Simulation summary

intermetallic Sc2Ru3Ir [R-3m, No. 166]; DFT (PBEsol); C33 321.1 GPa; C44 72.53 GPa; VRH Poisson's ratio 0.358; polycrystalline longitudinal sound velocity 5.502 km/s; aggregate shear-wave velocity VS 2.587 km/s; Debye temperature derived from elastic moduli 344.2 K
intermetallic Hf3Ni2Ga [P4/mmm, No. 123]; DFT (PBEsol); C33 205.0 GPa; C44 51.51 GPa; direction-averaged ωp 3.985 eV; free-carrier plasma energy in the ab plane 4.186 eV; free-carrier plasma energy in the c direction 3.550 eV; ρ × λ (directional average) 12.69 10⁻¹⁶ Ω m²
intermetallic TiCuIn [P63/mmc, No. 194]; DFT (PBEsol); C33 183.0 GPa; C44 58.56 GPa; direction-averaged ωp 4.146 eV; free-carrier plasma energy in the ab plane 2.591 eV; free-carrier plasma energy in the c direction 6.177 eV; ρ × λ (directional average) 9.829 10⁻¹⁶ Ω m²
Y2ZrAs3 [I4/mmm]; DFT (PBEsol); C33 244.7 GPa; C44 42.43 GPa; VRH Poisson's ratio 0.237; polycrystalline longitudinal sound velocity 5.390 km/s; aggregate shear-wave velocity VS 3.164 km/s; Debye temperature derived from elastic moduli 371.5 K
V2Ag2C [R-3m]; DFT (PBEsol); C33 239.5 GPa; C44 45.22 GPa; direction-averaged ωp 3.857 eV; free-carrier plasma energy in the ab plane 4.126 eV; free-carrier plasma energy in the c direction 3.252 eV; ρ × λ (directional average) 11.74 10⁻¹⁶ Ω m²
BaSrCl4 [R-3m]; HSE12; C33 47.69 GPa; C44 17.66 GPa; VRH Poisson's ratio 0.327; polycrystalline longitudinal sound velocity 3.929 km/s; aggregate shear-wave velocity VS 1.993 km/s; Debye temperature derived from elastic moduli 212.4 K
barium gold indium silicide BaAuIn2Si [I4mm, No. 107]; DFT (PBEsol); C33 103.5 GPa; C44 38.90 GPa; direction-averaged ωp 4.268 eV; free-carrier plasma energy in the ab plane 4.848 eV; free-carrier plasma energy in the c direction 2.762 eV; ρ × λ (directional average) 20.51 10⁻¹⁶ Ω m²
rubidium mercury aluminum fluoride RbHgAlF6 [P312, No. 149]; DFT (PBEsol); C33 28.53 GPa; C44 11.57 GPa; VRH Poisson's ratio 0.343; polycrystalline longitudinal sound velocity 3.231 km/s; aggregate shear-wave velocity VS 1.579 km/s; Debye temperature derived from elastic moduli 203.2 K